rev-vdW-DF2 gives N2H4 adsorbed on Ru(0001) precovered with 5.9 C2H5 per nm² (1.02 nm² cell) (remark: this method missed its lab check on clean surfaces) an E_ad (negative = bound) of -0.52 eV and a weakening of adsorption relative to the clean surface (positive if weaker) of 1.22 eV.
RPBE//rev-vdW-DF2 predicts that IrF₆ on Al/Ir-terminated IrAl(110) with 2.9 preadsorbed CH₃CH(CH₂)CH₃ per nm² (1.02 nm² cell) (remark: the same calculation in rev-vdW-DF2 missed its lab check on clean surfaces) has an E_ad (negative = bound) of -3.15 eV.
RPBE//rev-vdW-DF2 predicts that N₂ adsorbed on a (110) molybdenum surface already carrying 2.3 ethylcyclopentadienyl ligands per square nanometer (1.75 nm² cell) (remark: the same calculation in rev-vdW-DF2 missed its lab check on clean surfaces) has an E_ad (negative = bound) of -0.23 eV.
r2SCAN+rVV10//rev-vdW-DF2 predicts that adsorbed Ir(CH₂CHCH₂)(CO)₃ on Ir(111) with preadsorbed CO at 5.6 per nm² (1.61 nm² cell) (remark: the same calculation in rev-vdW-DF2 missed its lab check on clean surfaces; a bond is so stretched that an adsorbate may be little more than its pieces; a ligand is bound by another atom than usual; an adsorbed state may be short-lived) has an E_ad (negative = bound) of -3.93 eV.